At the GGA-PBE level, a nanosheet of ordered W0.5Mo0.5S2 (in-plane εxx = εyy = +1%) shows a strain energy Es of 2.801 meV per atom and a mean normal membrane stress (tension positive) of 1.633 N/m. At the GGA-PBE level, ordered PbS0.5Se0.5 (R-3m, #166) ((11-20)-plane biaxial strain: +3%) shows a strain energy Es of 13.79 meV per atom and a half-trace of the in-plane stress tensor (compression negative) of 2.498 GPa. According to PET-MAD-S 1.6 (machine-learned potential), Rb4GaVF12 (P-3m1) (-3% uniaxial strain along [0001]) has a strain energy Es of 1.009 meV per atom and a uniaxial tensile stress (negative in compression) of -0.656 GPa. At the GGA-PBEsol level, L12 PdAu3 (uniaxial strain ∥ [001]: +3%, transverse dimensions constant) shows a strain energy Es of 8.954 meV per atom and a uniaxial tensile stress (negative in compression) of 5.667 GPa. At the r²SCAN level, a nanosheet of ordered InSe0.5S0.5 (in-plane εxx = εyy = +1.2%) shows a strain energy Es of 2.274 meV per atom and a mean normal membrane stress (tension positive) of 0.913 N/m. At the PBE+D3(BJ) level, SbSI (P2_1/m, #11) (uniaxial [100] strain of -1%) shows a strain energy Es of 0.309 meV per atom and a uniaxial tensile stress (negative in compression) of -0.308 GPa. According to PET-OMAD-S (machine-learned potential), FeSbAs (Pmn21) (+1% biaxial strain in the (001) plane) has a strain energy Es of 2.902 meV per atom and a half-trace of the in-plane stress tensor (compression negative) of 2.677 GPa. At the GGA-PBEsol level, CdZn2O3 (Cm, #8) (uniaxial [010] strain of +2%) shows a strain energy Es of 1.265 meV per atom and a uniaxial tensile stress (negative in compression) of 1.655 GPa. According to PET-OMat-S+D3(BJ) (machine-learned potential), W3MoS4Se4 (P3m1) (-2% biaxial strain in the (0001) plane) has a strain energy Es of 11.87 meV per atom and a half-trace of the in-plane stress tensor (compression negative) of -5.249 GPa. At the EAM (force field) level, L10 NiFe (P4/mmm, #123) (uniaxial strain ∥ [001]: +3%, transverse dimensions constant) shows a strain energy Es of 5.351 meV per atom and a uniaxial tensile stress (negative in compression) of 4.949 GPa. At the PET-OMat-S (machine-learned potential) level, BaMo6S8 (R-3, #148) ((0001)-plane biaxial strain: -0.8%) shows a strain energy Es of 0.683 meV per atom and a half-trace of the in-plane stress tensor (compression negative) of -0.633 GPa. At the MACE-MPA-0 (machine-learned potential) level, Sr3Al2Sn2 (Immm, #71) ((001)-plane biaxial strain: +3%) shows a strain energy Es of 12.21 meV per atom and a half-trace of the in-plane stress tensor (compression negative) of 1.925 GPa.